Calculated properties

crystal & case & method & remark & result \\
\hline
GaAlAs2 (P-4m2) with C on 3.12% of the As sites (6.8×10²⁰ cm⁻³) & ordered alloy, periodic array of neutral dopants, at the undoped r2SCAN lattice, no spin-orbit coupling & TASK on r²SCAN geometries & not checked against measurements & zone-folding-corrected Fermi velocity ratio v_F(doped)/v_F(undoped band) 0.97; unfolded spectral weight at the Fermi wave vector k_F 96 %; C character of the band at the Fermi surface 1.6 %; percentage contribution of the replaced atom to the undoped band at the Fermi level 2.5 % \\
MoS₂ (2H polytype, P63/mmc) containing 7.7×10²⁰ C atoms per cm³ on 2.08% of its S lattice sites & periodically doped bulk layered solid, neutral dopants, cell held at the pristine r2SCAN+rVV10 size and shape, no spin-orbit interaction & TASK on r²SCAN+rVV10 geometries & not checked against measurements & v/v_0 of the valence band, unfolded, at the energy one hole per dopant would reach 0.77; spectral weight retained by the unfolded valence band at the level one hole per dopant would reach 81 %; percentage of valence-band character on C at the hole Fermi level for one hole per dopant 1.8 %; valence-band projection onto the replaced host atom prior to doping, at the Fermi level of one hole per dopant 0.7 % \\
Cd-substituted 4H-SiC (P63mc, dopant concentration 7.6×10²⁰ cm⁻³, 1.56% of C positions) & ordered neutral h-site dopants, 4 Si neighbors, undoped-host lattice (r2SCAN), site sym. 3m, w/o SOC & TASK on r²SCAN geometries & not checked against measurements & v/v_0 of the valence band, unfolded, at the energy one hole per dopant would reach 0.92; spectral weight retained by the unfolded valence band at the level one hole per dopant would reach 85 %; percentage of valence-band character on Cd at the hole Fermi level for one hole per dopant 0.3 %; valence-band projection onto the replaced host atom prior to doping, at the Fermi level of one hole per dopant 1.2 % \\
orthorhombic Pmc2₁ MgZnO₂ with Ce at 2.6×10²¹ cm⁻³ on 12.5% of Mg sites & ordered alloy, neutral dopants in a periodic supercell, undoped r2SCAN lattice parameters, without SOC & HSE06 on r²SCAN geometries & not checked against measurements & zone-folding-corrected Fermi velocity ratio v_F(doped)/v_F(undoped band) 0.98; unfolded spectral weight at the Fermi wave vector k_F 88 %; Ce character of the band at the Fermi surface 8.8 %; percentage contribution of the replaced atom to the undoped band at the Fermi level 1.1 % \\
WS₂ (2H polytype, P63/mmc) containing 7.7×10²⁰ I atoms per cm³ on 2.08% of its S lattice sites & periodically doped bulk layered solid, neutral dopants, cell held at the pristine r2SCAN+rVV10 size and shape, no spin-orbit interaction & LAK on r²SCAN+rVV10 geometries & not checked against measurements; its carriers are neither clearly free nor bound & v_doped/v_undoped (conduction band velocity, supercell folding corrected, at the filling level for one electron per dopant) 0.98; Bloch character of the unfolded conduction band at the filling level for one electron per dopant atom 88 %; contribution of iodine orbitals to the conduction band at the hypothetical Fermi surface for one electron per dopant 1.8 %; site-projected conduction-band weight (replaced atom, before doping, at the level reached with one electron per dopant) 0.5 % \\
4H-SiC (P63mc) with N on 0.781% of the Si sites (3.8×10²⁰ cm⁻³) & periodic array of neutral dopants, site beside 4 C (quasi-cubic), at the undoped r2SCAN lattice, site symmetry m, no spin-orbit coupling & TASK on r²SCAN geometries & not checked against measurements; another form is close in energy, and other methods may prefer it & v_doped/v_undoped (conduction band velocity, supercell folding corrected, at the filling level for one electron per dopant) 0.91; Bloch character of the unfolded conduction band at the filling level for one electron per dopant atom 83 %; contribution of nitrogen orbitals to the conduction band at the hypothetical Fermi surface for one electron per dopant 3.3 %; site-projected conduction-band weight (replaced atom, before doping, at the level reached with one electron per dopant) 0.4 % \\
Nb-doped cubic SrTiO₃ (Pm-3m) with 6.25% of the Ti sites substituted (1.0×10²¹ cm⁻³) & periodic dopants in charge state q = 0, undoped lattice parameters from r2SCAN, w/o SOC & r²SCAN & not checked against measurements; forms that distort the whole host were lower & zone-folding-corrected Fermi velocity ratio v_F(doped)/v_F(undoped band) 1.03; unfolded spectral weight at the Fermi wave vector k_F 97 %; Nb character of the band at the Fermi surface 5.0 %; percentage contribution of the replaced atom to the undoped band at the Fermi level 6.1 % \\
BP (F-43m) with Se on 1.56% of the P sites (6.7×10²⁰ cm⁻³) & periodic array of neutral dopants, at the undoped r2SCAN lattice, no spin-orbit coupling & r²SCAN & not checked against measurements & zone-folding-corrected Fermi velocity ratio v_F(doped)/v_F(undoped band) 0.98; unfolded spectral weight at the Fermi wave vector k_F 93 %; Se character of the band at the Fermi surface 2.9 %; percentage contribution of the replaced atom to the undoped band at the Fermi level 1.0 % \\
Ga_Cd-doped wurtzite CdS (P63mc, 6.25% of Cd sites, 1.2×10²¹ cm⁻³) & without spin-orbit coupling, r2SCAN+rVV10 cell size and shape kept as before doping, periodically spaced neutral dopants & TASK on r²SCAN geometries & not checked against measurements; the mass is rough, as the band is strongly mixed & zone-folding-corrected Fermi velocity ratio v_F(doped)/v_F(undoped band) 1.03 \\
2H-MoTe2 (P63/mmc) with Br on 1.56% of the Te sites (4.1×10²⁰ cm⁻³) & bulk layered crystal, periodic array of neutral dopants, at the undoped r2SCAN+rVV10 lattice, site symmetry 3m, no spin-orbit coupling & LAK on r²SCAN+rVV10 geometries & not checked against measurements; another form is close in energy, and other methods may prefer it & zone-folding-corrected Fermi velocity ratio v_F(doped)/v_F(undoped band) 0.94; unfolded spectral weight at the Fermi wave vector k_F 86 %; Br character of the band at the Fermi surface 1.2 %; percentage contribution of the replaced atom to the undoped band at the Fermi level 0.4 % \\
crystalline AlP (F-43m) containing 6.25 C_P impurities per hundred P sites (1.5×10²¹ cm⁻³) & periodic dopants in charge state q = 0, undoped lattice parameters from r2SCAN, w/o SOC & HSE06 on r²SCAN geometries & not checked against measurements & zone-folding-corrected Fermi velocity ratio v_F(doped)/v_F(undoped band) 0.99; unfolded spectral weight at the Fermi wave vector k_F 95 %; C character of the band at the Fermi surface 2.8 %; percentage contribution of the replaced atom to the undoped band at the Fermi level 5.2 % \\
crystalline InP (F-43m) containing 6.25 Ga_In impurities per hundred In sites (1.2×10²¹ cm⁻³) & without spin-orbit coupling, r2SCAN+rVV10 cell size and shape kept as before doping, periodically spaced neutral dopants & r²SCAN & not checked against measurements & v_doped/v_undoped (conduction band velocity, supercell folding corrected, at the filling level for one electron per dopant) 1; Bloch character of the unfolded conduction band at the filling level for one electron per dopant atom 95 %; contribution of gallium orbitals to the conduction band at the hypothetical Fermi surface for one electron per dopant 5.0 %; site-projected conduction-band weight (replaced atom, before doping, at the level reached with one electron per dopant) 3.7 % \\
W-doped cubic SrTiO₃ (Pm-3m) with 6.25% of the Ti sites substituted (1.0×10²¹ cm⁻³) & periodic dopants in charge state q = 0, undoped lattice parameters from r2SCAN, w/o SOC & r²SCAN & not checked against measurements & zone-folding-corrected Fermi velocity ratio v_F(doped)/v_F(undoped band) 1.02; unfolded spectral weight at the Fermi wave vector k_F 75 %; W character of the band at the Fermi surface 8.5 %; percentage contribution of the replaced atom to the undoped band at the Fermi level 6.1 % \\
crystalline GaAs (F-43m) containing 6.25 Hg_Ga impurities per hundred Ga sites (1.4×10²¹ cm⁻³) & periodic dopants in charge state q = 0, undoped lattice parameters from r2SCAN, w/o SOC & TASK on r²SCAN geometries & not checked against measurements; the mass is rough, as the band is strongly mixed & zone-folding-corrected Fermi velocity ratio v_F(doped)/v_F(undoped band) 0.96 \\
InP (F-43m) with Hf replacing 3.12% of the In atoms (6.1×10²⁰ cm⁻³) & without spin-orbit coupling, r2SCAN+rVV10 cell size and shape kept as before doping, periodically spaced neutral dopants & r²SCAN & not checked against measurements; dopant states pin the Fermi level, so the carrier count is an estimate & band velocity relative to the undoped band's (corrected for the array's band folding, conduction band, at the level that 0.5 electrons per dopant would reach) 0.81; spectral weight kept by the unfolded band (conduction band, at the level that 0.5 electrons per dopant would reach) 81 %; share of the band on Hf (conduction band, at the level that 0.5 electrons per dopant would reach) 7.0 %; share of the band on the replaced atom before doping (conduction band, at the level that 0.5 electrons per dopant would reach) 1.9 % \\
GaP (F-43m) with Si on 3.12% of the P sites (7.7×10²⁰ cm⁻³) & periodic array of neutral dopants, at the undoped r2SCAN lattice, no spin-orbit coupling & LAK on r²SCAN geometries & not checked against measurements & zone-folding-corrected Fermi velocity ratio v_F(doped)/v_F(undoped band) 0.99; unfolded spectral weight at the Fermi wave vector k_F 77 %; Si character of the band at the Fermi surface 8.0 %; percentage contribution of the replaced atom to the undoped band at the Fermi level 2.3 % \\